Computed values

Co2C in Pnnm (-1.5% uniaxial strain along [100]) was studied in r2SCAN, where its energy relative to the unstrained cell equals 1.434 meV/atom and its uniaxial stress, positive in tension equals -3.391 GPa.
Within PET-OMat-S (machine-learned potential), ZrCo6Ge4Si2 in P-6m2 (+3% biaxial strain in the (0001) plane, other dimensions held) is found to have an energy relative to the unstrained cell of 25.92 meV/atom and a mean in-plane stress, positive in tension of 9.927 GPa.